[HSE06] Fr2ZnF5 in P4/mmm, +2% uniaxial strain along [110], other dimensions held: lowest Γ-point phonon frequency excluding acoustic modes (imaginary reported as negative) = 37.29 cm-1
[r²SCAN+SOC] ScTiIr in P-62m: calculated energy gap = 0.00 eV